Computed values

[LDA] CaI2 (Pnnm), neutral hydrogen interstitial defect, 24-atom cell: net spin moment of the cell = 1 μB, largest spin moment on one atom = 0.148 μB
[RPBE] CuLi5Cl6 (P3m1), cadmium-on-lithium substitution (site 2 of 5), 1 in 15: net spin moment of the cell = 0.996 μB, largest spin moment on one atom = 0.331 μB
[WC] ordered Mg0.5Zn0.5O (P3m1), neutral zinc-site vacancy (site 2 of 2), 32-atom cell (remark: doubtful: the moment doesn't fit the electron count, so bands are partly filled on this k-mesh): net spin moment of the cell = 1.828 μB, largest spin moment on one atom = 0.362 μB
[GGA-PBE] GaP (P3m1), magnesium-on-gallium substitution, 1 in 18 (remark: doubtful): net spin moment of the cell = 0.143 μB, largest spin moment on one atom = 0.010 μB
[rev-vdW-DF2] GeSb2Se4 (R3m), titanium-on-antimony substitution (site 1 of 2), 25% Ti: net spin moment of the cell = 1 μB, largest spin moment on one atom = 0.782 μB
[GGA-PBE] cubic ZrBaO3, neutral barium-site vacancy, 40-atom cell (remark: doubtful: the moment doesn't fit the electron count, so bands are partly filled on this k-mesh): net spin moment of the cell = 1 μB, largest spin moment on one atom = 0.051 μB
[r²SCAN] InAl2P3 (P3m1), neutral Al vacancy (site 2 of 2), 24-atom cell (remark: doubtful: the moment doesn't fit the electron count, so bands are partly filled on this k-mesh): net spin moment of the cell = 1.605 μB, largest spin moment on one atom = 0.200 μB
[HSE03] 3C-SiC (F-43m), phosphorus-on-silicon substitution, 1 in 27 (remark: doubtful): net spin moment of the cell = 0.250 μB, largest spin moment on one atom = 0.006 μB